Calculations on RhLaSr₂ (P4/nmm) with r²SCAN yield an average Bader charge of Sr of 0.22 e, an average Bader charge of La of 1.24 e and an average Bader charge of Rh of -1.69 e. With r²SCAN, we obtain for Ag₅YLa₄ (P4/mmm) an average Bader charge of La of 1.31 e, an average Bader charge of Y of 1.60 e and an average Bader charge of Ag of -1.37 e. With r²SCAN, we obtain for ULa₂N₄ (Pbam) an average Bader charge of La of 1.88 e, an average Bader charge of U of 2.51 e and an average Bader charge of N of -1.57 e. Calculations on RuW2Se4 (P-1) with r²SCAN yield an average Bader charge of Ru of 0.18 e, an average Bader charge of W of 1.09 e and an average Bader charge of Se of -0.59 e. Calculations on Mn₂AgTlBr₈ (P-3) with r2SCAN+U+rVV10 yield an average Bader charge of Tl of 0.77 e, an average Bader charge of Ag of 0.70 e, an average Bader charge of Mn of 1.32 e and an average Bader charge of Br of -0.51 e. With r²SCAN, we obtain for WVTa₂ (Fm-3m) an average Bader charge of Ta of 0.39 e, an average Bader charge of V of 0.55 e and an average Bader charge of W of -1.33 e. Calculations on FeCuZn (Pbcm) with r²SCAN yield an average Bader charge of Fe of 0.06 e, an average Bader charge of Cu of -0.13 e and an average Bader charge of Zn of 0.06 e. With r²SCAN, we obtain for Au₆Ge₂Sb (C2/m) an average Bader charge of Au of -0.32 e, an average Bader charge of Ge of 0.60 e and an average Bader charge of Sb of 0.72 e. Calculations on Nb₂CaO₆ (Pbam) with r²SCAN yield an average Bader charge of Ca of 1.68 e, an average Bader charge of Nb of 2.86 e and an average Bader charge of O of -1.23 e. With r²SCAN, we obtain for Au₆Rb₁₂O (R-3) an average Bader charge of Rb of 0.68 e, an average Bader charge of Au of -1.09 e and an average Bader charge of O of -1.49 e. With r²SCAN, we obtain for NiPa₂Si₃ (Pmm2) an average Bader charge of Pa of 1.58 e, an average Bader charge of Ni of -1.02 e and an average Bader charge of Si of -0.71 e. Calculations on Ir₃Zr₂Mg₂ (R-3m) with r²SCAN yield an average Bader charge of Mg of 1.54 e, an average Bader charge of Zr of 1.70 e and an average Bader charge of Ir of -2.16 e.